We ran r2SCAN on Ir2ZnSn (No. 139) and found that its total DOS at the Fermi energy calculated with SOC is 0.27 per eV per atom.
When V14WMo (No. 65) is calculated with r2SCAN, the total DOS at the Fermi energy calculated with SOC is 1.17 per eV per atom.
We ran r²SCAN+rVV10 on Ba2MgAg3Sb4 (No. 115) and found that its total DOS at the Fermi energy calculated with SOC is 0.10 per eV per atom.
When CaEuPb2 (No. 123) is calculated with r2SCAN, the total DOS at the Fermi energy calculated with SOC is 0.42 per eV per atom.
When WPd8 (No. 139) is calculated with r2SCAN, the total DOS at the Fermi energy calculated with SOC is 0.65 per eV per atom.
When Sc7Sb (No. 225) is calculated with r2SCAN, the total DOS at the Fermi energy calculated with SOC is 0.98 per eV per atom.
When Hf2MnCu (No. 225) is calculated with r2SCAN, the total DOS at the Fermi energy calculated with SOC is 0.67 per eV per atom and the cohesive energy per atom with spin-orbit coupling (SOC) is 4.85 eV/atom.
When MnRhPt3 (No. 63) is calculated with r2SCAN, the total DOS at the Fermi energy calculated with SOC is 0.87 per eV per atom and the cohesive energy per atom with spin-orbit coupling (SOC) is 5.13 eV/atom.
We ran r2SCAN on Sr2Ca2Bi2Cu3O10 (No. 139) and found that its total DOS at the Fermi energy calculated with SOC is 0.11 per eV per atom.
We ran r2SCAN on Sr5In2Al3Sn (P-6m2) and found that its total DOS at the Fermi energy calculated with SOC is 0.39 per eV per atom.
We ran r²SCAN+rVV10 on CuScGeTe3 (Cmcm) and found that its total DOS at the Fermi energy calculated with SOC is 0.13 per eV per atom.
We ran r2SCAN on Hf4Ru3Rh (No. 139) and found that its total DOS at the Fermi energy calculated with SOC is 0.48 per eV per atom and its cohesive energy per atom with spin-orbit coupling (SOC) is 6.82 eV/atom.
When V3PdPt4 (No. 47) is calculated with r2SCAN, the total DOS at the Fermi energy calculated with SOC is 0.71 per eV per atom.
We ran r²SCAN+rVV10 on Y6Ge2SbSe3 (No. 12) and found that its total DOS at the Fermi energy calculated with SOC is 0.18 per eV per atom.
We ran r²SCAN+rVV10 on Y4Bi2AsTe (No. 10) and found that its total DOS at the Fermi energy calculated with SOC is 0.27 per eV per atom.
When Hf2TiRh3 (No. 164) is calculated with r2SCAN, the total DOS at the Fermi energy calculated with SOC is 1.09 per eV per atom and the cohesive energy per atom with spin-orbit coupling (SOC) is 6.24 eV/atom.
We ran r2SCAN on La2YIr2 (No. 127) and found that its total DOS at the Fermi energy calculated with SOC is 0.66 per eV per atom and its cohesive energy per atom with spin-orbit coupling (SOC) is 5.57 eV/atom.
When IrPt2Cu (No. 65) is calculated with r2SCAN, the total DOS at the Fermi energy calculated with SOC is 0.69 per eV per atom and the cohesive energy per atom with spin-orbit coupling (SOC) is 5.22 eV/atom.
We ran r2SCAN on Sc4PtGa12 (No. 229) and found that its total DOS at the Fermi energy calculated with SOC is 0.19 per eV per atom.
We ran r2SCAN on HfNbMn2 (No. 123) and found that its total DOS at the Fermi energy calculated with SOC is 0.52 per eV per atom and its cohesive energy per atom with spin-orbit coupling (SOC) is 4.73 eV/atom.
When Ca3Au2Sn4 (No. 12) is calculated with r2SCAN, the total DOS at the Fermi energy calculated with SOC is 0.38 per eV per atom.
When La2ZrTiIr2 (No. 72) is calculated with r2SCAN, the total DOS at the Fermi energy calculated with SOC is 1.06 per eV per atom and the cohesive energy per atom with spin-orbit coupling (SOC) is 5.86 eV/atom.
We ran r2SCAN on PdSbS (No. 29) and found that its total DOS at the Fermi energy calculated with SOC is 0.51 per eV per atom.
When Y6AuTe5 (No. 12) is calculated with r²SCAN+rVV10, the total DOS at the Fermi energy calculated with SOC is 0.28 per eV per atom.
When SrNiSb (No. 12) is calculated with r²SCAN+rVV10, the total DOS at the Fermi energy calculated with SOC is 0.67 per eV per atom.
We ran r2SCAN on Nb3V8Pt (R3m) and found that its total DOS at the Fermi energy calculated with SOC is 0.90 per eV per atom and its cohesive energy per atom with spin-orbit coupling (SOC) is 5.23 eV/atom.
When La3Pt3Ga (No. 12) is calculated with r2SCAN, the total DOS at the Fermi energy calculated with SOC is 0.65 per eV per atom.
When Y2RuPt3Si4 (No. 115) is calculated with r2SCAN, the total DOS at the Fermi energy calculated with SOC is 0.29 per eV per atom and the cohesive energy per atom with spin-orbit coupling (SOC) is 5.98 eV/atom.
We ran r2SCAN on Hf5MoFe4 (P4/mmm) and found that its total DOS at the Fermi energy calculated with SOC is 0.62 per eV per atom.
We ran r²SCAN+rVV10 on Sr2Pd4AgBi3 (No. 115) and found that its total DOS at the Fermi energy calculated with SOC is 0.43 per eV per atom.
We ran r2SCAN on PbCr5Se8 (No. 12) and found that its total DOS at the Fermi energy calculated with SOC is 0.19 per eV per atom.
When Mg3Ga3Sn (No. 65) is calculated with r2SCAN, the total DOS at the Fermi energy calculated with SOC is 0.30 per eV per atom.